First-principles data

conversion of adsorbed (CH₃)₂NNH₂ to adsorbed CH₃N(CH₂)NH₂ plus adsorbed hydrogen on Ir(111) covered beforehand by 1.9 hfac per nm², 1.61 nm² cell, hfac: hexafluoroacetylacetonate by RPBE//rev-vdW-DF2 (remark: any barrier to entering the layer is left out) -> E_TS − E(gas-phase reactant) 0.67 eV
Si diffusion along the Al(111)/Ti-terminated TiN(111) coincidence interface, matched at 13:12 surface cells, rotated by 16.1°, TiN strained by -1.7% and -1.7% by r2SCAN meta-GGA (remark: this method missed its lab check; an idealized interface) -> migration energy of the Si–vacancy pair on Al sites along [1̄01] 0.97 eV, migration energy of the Si–vacancy pair on Al sites along [12̄1] 0.97 eV
HfF₄(s) (C2/c), etch reaction HfF4(s) + 2 NH3(g) → HfF2(NH2)2(g) + 2 HF(g) by RPBE//r2SCAN+rVV10 (remark: only r2SCAN+rVV10 has a lab check's verdict) -> overall reaction energy, normalized per atom removed 2.89 eV
tetragonal strontium titanate (I4/mcm, #140), Rh_Ti, charge 0, spin 1/2, about C1 symmetry, nucleus: O with 1 Ti at 1.95 Å, 1 Rh at 1.96 Å and 3 Sr at 2.68 to 2.76 Å, 1.96 Å from the atom with the most spin, mean of 2 alike by DD-PBE0 on HSE06 geometries (remark: some of the distortion may be the host's own) -> isotropic part of the ¹⁷O hyperfine tensor -3.03 MHz, electron–nuclear dipolar coupling constant T for ¹⁷O (A∥ = A_iso + 2T) -10.9 MHz, electric quadrupole interaction constant eQV_zz/h of O-17 -4.80 MHz, local spin population from Voronoi analysis 0.066 electrons
reaction Mo((CH3)3CNH)((CH3)3CN)N* → Mo((CH3)3CN)2N* + H* on Mo/N-terminated β-Mo2N(001) by harmonic transition-state theory on optB88-vdW//rev-vdW-DF2 (remark: the same calculation in rev-vdW-DF2 missed its lab check on barriers; the program warned about an electronic state; the barrier may be far too high, as the path may not begin at the reactant's lowest pose) -> 200 °C forward rate constant, log10(k/s⁻¹) 1.4, 300 °C forward rate constant, log10(k/s⁻¹) 3.6, 400 °C forward rate constant, log10(k/s⁻¹) 5.1, log10 of the reverse rate constant in s⁻¹ at 300 °C, per site at unit coverages 3.2
amorphous Hf₂Si₂O₅N₂ network, reaction Si-N + HCl → Si-Cl + H-N of one molecule with one Si-N bond, at one 1.72 Å bond picked as typical, with the attacked Si bonded to 2 O and 2 N, and the leaving N to 3 Si at angles of 109° and 128° to the bond by r2SCAN+rVV10 (remark: this method missed its lab check on reaction energies; a learned potential made the glass; other bonds change too; the search is unsure in glasses with a metal; the attacked bond doesn't fully break) -> overall reaction energy from the free gas molecule and guest-free glass to the product (negative if downhill) 0.66 eV
Ru substituted at Ni sites of the NiAl(110)/wurtzite AlN(0001̄) coincidence interface, N-terminated on the AlN side, substituting for Ni 2.7 Å from the interface plane, one solute atom per 0.93 nm², matched at 8:11 surface cells, rotated by 12.4°, AlN strained by 3.7% and -2.7% by r2SCAN meta-GGA (remark: not checked against measurements; an idealized interface, with no sites tried inside the AlN) -> segregation energy from substitutional solution in the NiAl bulk (negative when the solute is bound) -0.19 eV
Mo(111)-mediated conversion of the BOC(CH₃)(CHC(CH₃)(O)) adsorbate to acetylacetonate and B adspecies, acac: acetylacetonate by harmonic transition-state theory on rev-vdW-DF2 (remark: this method missed its lab check on barriers) -> 200 °C forward rate constant, log10(k/s⁻¹) 4.0, 300 °C forward rate constant, log10(k/s⁻¹) 5.6, 400 °C forward rate constant, log10(k/s⁻¹) 6.6, log10 of the reverse rate constant in s⁻¹ at 300 °C, per site at unit coverages 3.7
SiH3SiH2 adsorbed on Si-terminated tetragonal MoSi2(112) precovered with 1.8 C6H6 per nm², 1.65 nm² cell by RPBE//rev-vdW-DF2 (remark: the same calculation in rev-vdW-DF2 missed its lab check on clean surfaces; the clean surface's cell may differ in width) -> change in E_ads with respect to the pristine surface (positive = less strongly bound) 0.40 eV
a-Ga-Zn-O (cation ratio Ga:Zn = 5:1), Ga atom (bonded to 4 O and 1 H; to 4 O without the defect; 1.65 Å from the defect) at interstitial H (charge -1; as H on metal; nearest metals Ga at 1.6 Å, Ga at 1.6 Å, Ga at 2.9 Å, Ga at 3.0 Å and Ga at 3.3 Å) by r2SCAN meta-GGA (remark: such values missed their lab check; a learned potential made the glass; usually not the lowest form at this charge) -> C_Q(⁷¹Ga) 19.0 MHz, asymmetry η_Q of the quadrupole coupling tensor 0.72
a-In-Zn-O (cation ratio In:Zn = 1:3), Zn atom (bonded to 4 O; 2.20 Å from the defect) at an O vacancy (charge +2; the missing O was bonded to 1 In and 3 Zn; nearest metals Zn at 2.2 Å, Zn at 2.2 Å, In at 2.6 Å, Zn at 2.6 Å and Zn at 3.5 Å) by r2SCAN meta-GGA (remark: not checked against measurements; a learned potential made the glass; without the cell's charged background, about 0.2 eV higher per unit of positive charge; with the core hole its sign may differ) -> ΔE_B(Zn 1s, initial state) with respect to the pristine-film Zn average 0.09 eV, change in the atom's initial-state Zn 1s binding energy on introducing the defect 0.10 eV
hydroxylated alpha-Al₂O₃ (0001) carrying 15.3 × 10¹⁴ bridging OH/cm², band of the O-H stretch of weakly hydrogen-bonded OH bonded to two Al (one mode per cell) at the reacting site before the step O-MoCl4* + H2O → O-MoCl3(OH)* + HCl (earlier: MoCl5 binds at O-H and loses Cl as HCl), 1.4 nm² cell by r2SCAN+rVV10 (remark: such values missed their lab check in r2SCAN+rVV10) -> harmonic vibrational wavenumber ν̃ 3729 cm^-1, harmonic frequency with H replaced by D 2718 cm^-1